Computed values

| compound | symmetry | case | functional | remark | total energy with respect to the P-6m2 configuration with 33% unlike-atom pairs [meV/atom] |
|---|---|---|---|---|---|
| Ga2TeSe | P3m1 | P3m1 order with 0% unlike pairs | r2SCANh | doubtful: it includes the strain energy of another functional's geometry | 0.747 |